Crystal  Symmetry  System  Theory  Result  experiment
Th2S3-type Ti2O3  Pnma  -  r2SCAN+DMFT at 600 K  proportion of the DMFT states at the poorer bandgap edge belonging to one kind of magnetic ion 0.00 %  -
Cs2 Te2  #194  -  r²SCAN  shear modulus 5 GPa; Young's modulus 13 GPa  -
Mg1 O3 Se1  #62  -  r²SCAN  formation energy per atom -1.75 eV per atom  Mg1 O3 Se1 (phase not stated): formation enthalpy -900.34 kJ/mol, or -1.8663 eV/atom (298.15 K, solution calorimetry)
Ga1 Nb3 O9  #15  -  r²SCAN  volumetric mass density 3.95 g/cm3; energy above the convex hull of competing phases 155 meV per atom; cohesive energy E<sub>c</sub> 6.25 eV per atom  -
K2TeS4  C2/m  -  r2SCAN+rVV10  bulk modulus B<sub>0</sub> 24 GPa  -
O13 P4 Y2  #15  -  HSE  calculated band-gap energy 7.32 eV  -
cubic BaNbO<sub>3</sub>  -  -  r²SCAN  magnetization M 0.00 μ_B/atom  -
Ti3TaC2  R-3m  -  r²SCAN  volumetric mass density 7.22 g/cm3; energy above the convex hull of competing phases 62 meV per atom; cohesive energy E<sub>c</sub> 6.90 eV per atom; density of states at the Fermi level 0.73 per eV per atom  -
F5 Ga1 Mg1  #15  -  r2SCAN+rVV10  volume per atom 11.6 Å³ per atom  -
ordered Ga<sub>0.5</sub>Al<sub>0.5</sub>O  #166  -  r²SCAN  volume per atom 10.3 Å³ per atom  -
Co8 Ge1  #139  -  r²SCAN  volume per atom 11.2 Å³ per atom  -
Al4 Co2 Mn1  #166  (11-20) slab  r²SCAN  surface formation energy 1.95 J m-2  -
Co4 Fe1 Ga1  #156  (01-12) slab  r²SCAN  surface formation energy 2.13 J m-2  -
N1 Sb1 Ti3  #221  (110) slab  r²SCAN  surface formation energy 1.54 J m-2  -
Ge2 Zr1  #63  (010) slab  r²SCAN  vacuum work function 4.25 eV  -
B1 P1 Si2  #122  (110) slab  r²SCAN  surface formation energy 1.90 J m-2  -
B4 Th1 W1  #65  -  r²SCAN  volumetric mass density 11.18 g/cm3; energy above the convex hull of competing phases -13 meV per atom; cohesive energy E<sub>c</sub> 7.00 eV per atom; density of states at the Fermi level 0.33 per eV per atom  density 11.25 g/cm³ (X-ray density, X-ray diffraction)
Hf1 N4 Zr2  #63  -  r²SCAN  magnetization M 0.00 μ_B/atom  -
C1 N4 Si2  #7  nonmagnetic calculation  r2SCAN+rVV10  volumetric mass density 2.33 g/cm3; cohesive energy E<sub>c</sub> 6.03 eV per atom  -
Nb1 Ni2 Se3  #11  -  r²SCAN  volume per atom 20.2 Å³ per atom  -
wurtzite CoO  P63mc  -  r2SCAN+U+rVV10  shear modulus 33 GPa; Young's modulus 92 GPa  CoO (Fm-3m): shear modulus 72 GPa (polycrystal, 298 K); CoO (cubic, Fm-3m): Young's modulus 186 GPa (293 K, polycrystal average from single-crystal data)
Ca4 O19 P6  #2  -  r²SCAN  formation energy per atom -2.83 eV per atom  -
Fe2 Mn1 O4  #74  (110) slab  r2SCAN+U  surface formation energy 0.98 J m-2  -
Cd1 Hg1 S1 Se1  #160  -  r2SCAN+rVV10  formation energy per atom -0.48 eV per atom  -